Computed values

Calculations on Zn interstitial at the As-core 30° Shockley partial dislocation in GaAs (F-43m, no. 216) (Burgers vector 1/6⟨112⟩, line along ⟨110⟩, glide plane (111), core structure: glide set, with its core atoms paired along the line, one defect per 16.0 Å of line) with r²SCAN yield a nearest-neighbor distance of Zn at the dislocation core, charge state 0 of 2.32 Å, a Loewdin partial charge of the zinc atom at the dislocation core, for overall defect charge 0 of 1.20 e, a core-centre distance of the minimum-energy site, charge 0 of 1.0 Å and an excess Voronoi volume of its most stable site in the clean dislocation core, for charge state 0 of 3.0 %.
Calculations on an extra Zn atom in fluorosilicate glass (SiOF) with 7% F (defect charge +1, energetically preferred site of each cell, arithmetic mean over cells) with r²SCAN (remark: this method missed its lab check; the glass is a bond-switching model) yield a d<sub>NN</sub> of Zn of 2.18 Å.
With GGA-PBEsol, we obtain for Zn solute substituting for Mo at the edge dislocation with Burgers vector 1/2⟨111⟩ in Mo (Im-3m, no. 229) (b = 1/2⟨111⟩, ξ ∥ ⟨112⟩, (110) glide plane, defect repeated periodically every 7.7 Å along the line) a shortest interatomic distance to Zn in the bulk crystal of 2.74 Å and a q_Löwdin(Zn), bulk of 1.06 e.
With r²SCAN, we obtain for Zn interstitial at the 30° Shockley partial dislocation in Si (Fd-3m, no. 227) (Burgers vector 1/6⟨112⟩, line along ⟨110⟩, glide plane (111), core structure: glide set, with its core atoms paired along the line, one defect per 15.4 Å of line) a nearest-neighbor distance of Zn at the dislocation core, charge state 0 of 2.59 Å, a Loewdin partial charge of the zinc atom at the dislocation core, for overall defect charge 0 of 0.81 e, a core-centre distance of the minimum-energy site, charge 0 of 0.5 Å and an excess Voronoi volume of its most stable site in the clean dislocation core, for charge state 0 of 5.3 %.
Calculations on Zn solute substituting for Nb at the edge dislocation with Burgers vector 1/2⟨111⟩ in Nb (Im-3m, no. 229) (b = 1/2⟨111⟩, ξ ∥ ⟨112⟩, (110) glide plane, defect repeated periodically every 8.0 Å along the line) with GGA-PBEsol yield a Zn nearest-neighbour distance at the dislocation core of 2.58 Å, a Löwdin atomic charge of Zn at the dislocation core of 1.08 e, a distance r from the core center, most stable site of 2.1 Å and a ΔV/V (Voronoi) of its most favorable site in the clean core of -3.1 %.
Calculations on a single Zn impurity atom in densified SiO<sub>2</sub> glass (defect charge 0, energetically preferred site of each cell, arithmetic mean over cells) with r²SCAN (remark: this method missed its lab check; the glass is a bond-switching model) yield a d<sub>NN</sub> of Zn of 2.47 Å.
Calculations on an extra Zn atom in amorphous sp²-bonded BN (charge +2, mean over cells' lowest sites) with r²SCAN (remark: this method missed its lab check; the glass is a bond-switching model) yield a d<sub>NN</sub> of Zn of 1.88 Å.
With r²SCAN, we obtain for amorphous ZrO<sub>2</sub> with one added Zn atom (defect charge 0, energetically preferred site of each cell, arithmetic mean over cells) (remark: this method missed its lab check; a learned potential made the glass; charge or spin leaves the guest in some cells) a d<sub>NN</sub> of Zn of 2.12 Å.
Calculations on Zn solute substituting for W at the edge dislocation with Burgers vector 1/2⟨111⟩ in W (Im-3m, no. 229) (b = 1/2⟨111⟩, ξ ∥ ⟨112⟩, (110) glide plane, defect repeated periodically every 7.7 Å along the line) with GGA-PBEsol yield a Zn nearest-neighbour distance at the dislocation core of 2.47 Å, a Löwdin atomic charge of Zn at the dislocation core of 1.11 e, a distance r from the core center, most stable site of 0.9 Å and a ΔV/V (Voronoi) of its most favorable site in the clean core of -2.8 %.
With r²SCAN, we obtain for an extra Zn atom in amorphous MgAl2O4 (charge +1, mean over cells' lowest sites) (remark: this method missed its lab check; a learned potential made the glass) a d<sub>NN</sub> of Zn of 2.04 Å.
With r²SCAN, we obtain for amorphous LaAlO<sub>3</sub> with one added Zn atom (defect charge +2, energetically preferred site of each cell, arithmetic mean over cells) (remark: this method missed its lab check; a learned potential made the glass) a d<sub>NN</sub> of Zn of 1.92 Å.
With r²SCAN, we obtain for amorphous silicon oxycarbide with 9% C and without H, containing one interstitial Zn atom (defect charge +2, energetically preferred site of each cell, arithmetic mean over cells) (remark: this method missed its lab check; the glass is a bond-switching model) a d<sub>NN</sub> of Zn of 1.92 Å.
With r²SCAN, we obtain for an interstitial Zn in porous organosilicate glass (SiCOH) (methyl:Si ratio 2:3) (defect charge +2, energetically preferred site of each cell, arithmetic mean over cells) (remark: this method missed its lab check; the glass is a bond-switching model) a d<sub>NN</sub> of Zn of 1.98 Å.
With GGA-PBEsol, we obtain for Zn solute substituting for Cu at the edge dislocation with Burgers vector 1/2⟨110⟩ in Cu (Fm-3m, no. 225) (b = 1/2⟨110⟩, ξ ∥ ⟨112⟩, (111) glide plane, defect repeated periodically every 8.7 Å along the line) a shortest interatomic distance to Zn in the bulk crystal of 2.53 Å and a q_Löwdin(Zn), bulk of 0.79 e.